Simulation summary

ordered Sn0.25Si0.75 (P1, triclinic) by MACE-MPA-0 (machine-learned potential) (remark: doubtful) -> energy of mixing from Si and Sn in the R-3 structure 117.0 meV/atom